Task: estimate the HSE06@PBE result for a (11-20)-oriented surface of trigonal gallium aluminum nitride (GaAlN2) in P3m1 (t_film = 6.3 Å).
Answer: ionisation energy 6.75 eV

Q: What does rev-vdW-DF2 give for monoclinic Pd2TeSe3 in P2_1?
A: The average layer spacing d_avg is 3.183 Å.

Q: What does GLLB-SC give for rhombohedral GeSnSSe in R3m?
A: The calculated bandgap is 0.64 eV.

Q: What does PBEsol give for a (10-10)-oriented surface of trigonal zirconium titanium nitride (ZrTi2N3) in P-3m1 (t_film = 10.6 Å)?
A: The ⟨dNN⟩ is 2.041 Å, the extent of the slab's atomic coordinates along the surface normal is 9.395 Å and the minimum interatomic distance is 1.931 Å.